First-principles data

monoclinic Ag3F8 [P21/c], temperature: 300, mass of: F, mass: 107.9
functional: Boltzmann equation in r2SCAN+U, with F's mass set to 107.9
mean phonon Γ/ω at 300 K (r2SCAN+U BTE, atomic mass of one species altered): 3.49 %
relative coherence contribution to the lattice thermal conductivity at 300 K (BTE, r2SCAN+U, mass of one element modified): 24.66 %
four-phonon scattering fraction for heat-carrying phonons at 300 K (BTE, r2SCAN+U, one element's mass changed): 20.1 %
Λ50 at 300 K (phonon BTE, r2SCAN+U, mass of one element changed): 4.3 nm

cubic Mg6MnO8 [Fm-3m], temperature: 300, grain: 20, mass of: Mn, mass: 24.3
functional: Boltzmann equation in r2SCAN+U, with Mn's mass set to 24.3
mean phonon Γ/ω at 300 K (r2SCAN+U BTE, atomic mass of one species altered): 0.81 %
relative coherence contribution to the lattice thermal conductivity at 300 K (BTE, r2SCAN+U, mass of one element modified): 3.90 %
four-phonon scattering fraction for heat-carrying phonons at 300 K (BTE, r2SCAN+U, one element's mass changed): 4.2 %
Λ50 at 300 K (phonon BTE, r2SCAN+U, mass of one element changed): 37.6 nm

SrCu3Sn4O12 [Im-3], temperature: 300, mass of: Cu, mass: 200.0
functional: Boltzmann equation in r2SCAN+U, with Cu's mass set to 200
mean phonon Γ/ω at 300 K (r2SCAN+U BTE, atomic mass of one species altered): 1.26 %
four-phonon scattering fraction for heat-carrying phonons at 300 K (BTE, r2SCAN+U, one element's mass changed): 4.1 %

monoclinic Cd2Mn3O8 [C2/m], temperature: 300, mass of: Cd, mass: 300.0
functional: Boltzmann equation in r2SCAN+U, with Cd's mass set to 300
mean phonon Γ/ω at 300 K (r2SCAN+U BTE, atomic mass of one species altered): 1.10 %
relative coherence contribution to the lattice thermal conductivity at 300 K (BTE, r2SCAN+U, mass of one element modified): 3.00 %
four-phonon scattering fraction for heat-carrying phonons at 300 K (BTE, r2SCAN+U, one element's mass changed): 5.0 %
Λ50 at 300 K (phonon BTE, r2SCAN+U, mass of one element changed): 74.4 nm

monoclinic Li4CrSbO6 [C2], temperature: 300, mass of: Li, mass: 2.0
functional: Boltzmann equation in r2SCAN+U, with Li's mass set to 2
mean phonon Γ/ω at 300 K (r2SCAN+U BTE, atomic mass of one species altered): 4.81 %
relative coherence contribution to the lattice thermal conductivity at 300 K (BTE, r2SCAN+U, mass of one element modified): 7.82 %
four-phonon scattering fraction for heat-carrying phonons at 300 K (BTE, r2SCAN+U, one element's mass changed): 16.7 %
Λ50 at 300 K (phonon BTE, r2SCAN+U, mass of one element changed): 39.5 nm

orthorhombic LiNiSbO4 [Imma], temperature: 300, grain: 20, mass of: Li, mass: 1.0
functional: Boltzmann equation in r2SCAN+U, with Li's mass set to 1
mean phonon Γ/ω at 300 K (r2SCAN+U BTE, atomic mass of one species altered): 0.94 %
relative coherence contribution to the lattice thermal conductivity at 300 K (BTE, r2SCAN+U, mass of one element modified): 1.12 %
four-phonon scattering fraction for heat-carrying phonons at 300 K (BTE, r2SCAN+U, one element's mass changed): 2.5 %
Λ50 at 300 K (phonon BTE, r2SCAN+U, mass of one element changed): 103.5 nm

MgMo2O4 [Fd-3m], temperature: 300, mass of: Mg, mass: 40.1
functional: Boltzmann equation in r2SCAN+U, with Mg's mass set to 40.1
mean phonon Γ/ω at 300 K (r2SCAN+U BTE, atomic mass of one species altered): 0.77 %
relative coherence contribution to the lattice thermal conductivity at 300 K (BTE, r2SCAN+U, mass of one element modified): 1.38 %
four-phonon scattering fraction for heat-carrying phonons at 300 K (BTE, r2SCAN+U, one element's mass changed): 17.5 %
Λ50 at 300 K (phonon BTE, r2SCAN+U, mass of one element changed): 182.7 nm

orthorhombic RaCu2O3 [Cmmm], temperature: 300, mass of: Ra, mass: 40.1
functional: Boltzmann equation in r2SCAN+U, with Ra's mass set to 40.1
mean phonon Γ/ω at 300 K (r2SCAN+U BTE, atomic mass of one species altered): 2.12 %
relative coherence contribution to the lattice thermal conductivity at 300 K (BTE, r2SCAN+U, mass of one element modified): 3.34 %
four-phonon scattering fraction for heat-carrying phonons at 300 K (BTE, r2SCAN+U, one element's mass changed): 10.1 %
Λ50 at 300 K (phonon BTE, r2SCAN+U, mass of one element changed): 17.8 nm

LiNi2O4 [Imma], temperature: 300, mass of: Li, mass: 23.0
functional: Boltzmann equation in r2SCAN+U, with Li's mass set to 23
mean phonon Γ/ω at 300 K (r2SCAN+U BTE, atomic mass of one species altered): 0.92 %
relative coherence contribution to the lattice thermal conductivity at 300 K (BTE, r2SCAN+U, mass of one element modified): 1.61 %
four-phonon scattering fraction for heat-carrying phonons at 300 K (BTE, r2SCAN+U, one element's mass changed): 3.3 %
Λ50 at 300 K (phonon BTE, r2SCAN+U, mass of one element changed): 88.0 nm

orthorhombic ZrV2O4 [Cmmm], temperature: 300, mass of: Zr, mass: 47.9
functional: Boltzmann equation in r2SCAN+U, with Zr's mass set to 47.9
mean phonon Γ/ω at 300 K (r2SCAN+U BTE, atomic mass of one species altered): 1.40 %
relative coherence contribution to the lattice thermal conductivity at 300 K (BTE, r2SCAN+U, mass of one element modified): 1.00 %
four-phonon scattering fraction for heat-carrying phonons at 300 K (BTE, r2SCAN+U, one element's mass changed): 6.0 %
Λ50 at 300 K (phonon BTE, r2SCAN+U, mass of one element changed): 40.4 nm

monoclinic Fe(SeO3)F [P21/c], temperature: 300, mass of: F, mass: 300.0
functional: Boltzmann equation in r2SCAN+U, with F's mass set to 300
mean phonon Γ/ω at 300 K (r2SCAN+U BTE, atomic mass of one species altered): 2.31 %
relative coherence contribution to the lattice thermal conductivity at 300 K (BTE, r2SCAN+U, mass of one element modified): 9.40 %
four-phonon scattering fraction for heat-carrying phonons at 300 K (BTE, r2SCAN+U, one element's mass changed): 11.6 %
Λ50 at 300 K (phonon BTE, r2SCAN+U, mass of one element changed): 69.5 nm

monoclinic Li5NiMn2O8 [C2/m], temperature: 300, mass of: Li, mass: 2.0
functional: Boltzmann equation in r2SCAN+U, with Li's mass set to 2
mean phonon Γ/ω at 300 K (r2SCAN+U BTE, atomic mass of one species altered): 8.31 %